Computed values

α-NiS [P63/mmc] by DFT-r2SCAN => lowest ω_opt(Γ) (< 0 if imaginary) 96.61 cm⁻¹
alpha-quartz SiO2 [P3121] by DFT-r2SCAN => ΔE (vs. P41212 phase) -6.19 meV atom⁻¹
BePbSTe [R3m, No. 160], +2.4% axial strain along [11-20] at fixed cross-section by vdW-DF-cx (remark: doubtful) => density of states N(E) averaged over approximately EF ± 0.2 eV 0.273 states/eV per atom
Ta3W2Ru5 [P2/m], -2% biaxial strain in the (001) plane by DFT-r2SCAN => density of states N(E) averaged over approximately EF ± 0.2 eV 0.606 states/eV per atom
Al2SeS [P3m1, No. 156], (0001)-plane biaxial strain: +1.6%, cell clamped out of plane by GW (G0W0 from PBE) => theoretical min. direct gap 3.304 eV
Sn2Si3Ge5 [I-4m2, No. 119], (100) biaxial strain, ε = +3% by DFT-PBEsol => strain-induced change in total energy 16.80 meV atom⁻¹, average in-plane normal stress (+ tensile, − compressive) 3.479 GPa
TaW2S5Se, free-standing 2D crystal by optB88-vdW (remark: doubtful) => work function 5.83 eV
MoO3, sheet, -1.5% biaxial strain in its plane by DFT-PBEsol => hole conductivity effective mass (directional harmonic mean) 1.159 m₀, strain-induced change in total energy 5.445 meV atom⁻¹
LiGaS2 [P3m1] by DFT-PBE (remark: doubtful) => hole conductivity effective mass (directional harmonic mean) 0.894 m₀
In4TeSe2S [P3m1, No. 156], uniaxially strained by -2.4% along [1-100] by SevenNet-l3i5+D3(BJ) (machine-learned potential) => cell volume per atom 30.2 Å³/atom
WMoO6 [Imma, No. 74], uniaxially strained by +0.5% along [010] by DFT-PBEsol => cell volume per atom 14.0 Å³/atom
LaSnAlTiO6 [F-43m, No. 216], uniaxially strained by +2% along [111] by MACE-MPA-0+D3(BJ) (machine-learned potential) => cell volume per atom 11.7 Å³/atom
antimony telluride (Sb2Te3) [R-3m, No. 166], (0001)-plane biaxial strain: +2%, cell clamped out of plane by PBE+D3(BJ) => strain-induced change in total energy 7.524 meV atom⁻¹, average in-plane normal stress (+ tensile, − compressive) 1.858 GPa
NiTi [R-3m, No. 166] by DFT-r2SCAN (remark: doubtful: it relaxed to a cell whose proportions differ from the given one's by over 8%) => theoretical VBM–CBM gap 0.00 eV [lab value: NiTi (phase not stated): band gap = 0 eV (metallic, no gap)]
Mn3O4 [Fdd2], -2.4% uniaxial strain along [001], other dimensions held by DFT-PBEsol => net magnetization 0.00 μB per atom [lab value: unstrained Mn3O4 (spinel): saturation moment per atom = 0.264 μB (4 K)]
HfZrTi2O8 [C222, No. 21], (001) biaxial strain, ε = -1.5% by PBEsol+U => strain-induced change in total energy 3.528 meV atom⁻¹, average in-plane normal stress (+ tensile, − compressive) -2.960 GPa